{"compound": "α-Al₂O₃", "space_group": "R-3c", "system": "ruthenium in an interstitial position (Ruᵢ), charge +2, atom: Al with 6 O at 1.81 to 2.07 Å and 1 Ru at 2.27 Å, 2.3 Å from the defect", "method": "r²SCAN", "ground-state q_Bader(Al) [e]": 2.48, "defect-induced change in the Bader charge on aluminum [e]": -0.03}